First-principles data

- nickel trialuminide (NiAl3) in Pmmm: r²SCAN lattice constant a 2.774 Å, lattice constant b 3.652 Å, lattice constant c 5.431 Å
- HfWN in P3m1, neutral antisite W on the Hf sublattice, 27-atom cell: r2SCAN+SOC density of states within about 0.4 eV of the Fermi level 0.384 states/eV per atom
- Ni2Mo3O8 in P63mc, Li incorporated on the Ni sublattice (6-fold site), 1 in 4: r²SCAN (remark: doubtful: the cells may differ in a second way, such as a distortion that only some of them made, so their differences needn't come from the stated change) largest spin moment on one atom 1.687 μB
- (010)-oriented YHOS surface in P21/m, 3.9 Å film: HISS electron affinity 1.4 eV
- SrZn2GeSi in I4mm, neutral antisite Ge on the Si sublattice, 25-atom cell: r²SCAN mean outward shift of the defect site's first shell of neighbours 0.054 Å, largest shift of a host atom 0.058 Å
- Mg3Cd2ZnS6 in P3m1, neutral H interstitial defect, 48-atom cell: r²SCAN (remark: doubtful: the moment doesn't fit the electron count, so bands are partly filled on this k-mesh) net spin moment of the cell 0.778 μB, largest spin moment on one atom 0.065 μB
- CuCo2Ge2 in P2/c, Ni incorporated on the Co sublattice (11-fold site), 1 in 12: GGA-PBEsol (remark: doubtful: it relaxed to a cell whose proportions differ from the given one's by over 8%) density of states within about 0.4 eV of the Fermi level 0.605 states/eV per atom, spin polarisation near the Fermi level -1.58 %, net spin moment of the cell 0.927 μB, largest spin moment on one atom 0.231 μB
- Nb2RhAu2 in Immm, (010) surface, 8.0 Å film: HSE (remark: doubtful: it includes the strain energy of another functional's geometry) surface energy 2.2 J/m2
- BaMg2AgGa in I4mm: MACE-MPA-0 (machine-learned potential) bulk modulus 34 GPa
- ScNi4Ga in F-43m, neutral Ni vacancy, 24-atom cell: r²SCAN mean outward shift of the defect site's first shell of neighbours -0.058 Å, largest shift of a host atom 0.110 Å
- (100)-oriented ZrPt7Si2 surface in I4/mmm, 4.0 Å film: optB88-vdW density of states within about 0.2 eV of the Fermi level 0.658 states/eV per atom
- Pt5Ga3 in Pbam: PET-OMat-S (machine-learned potential) bulk modulus 180 GPa
- ordered K1.5Na0.5AuBi in Pm, Zn incorporated on the Au sublattice, 1 in 8: GGA-PBEsol (remark: doubtful) theoretical widest gap near the Fermi level 0.265 eV
- ordered BeSi0.25Ge0.75P0.5Sb0.5As in P1: MACE-MPA-0 (machine-learned potential) volume 21 Å³/atom
- Cu3BiS4 in I-42m, neutral H interstitial defect, 32-atom cell: GGA-PBEsol density of states within about 0.4 eV of the Fermi level 0.534 states/eV per atom
- ZrNb5N6 in R32, neutral Nb vacancy (site 2 of 2), 48-atom cell, from the pure elements: r2SCAN+D3(BJ)-ATM+SOC (remark: doubtful: it includes the strain energy of another functional's geometry) defect formation energy 2.0 eV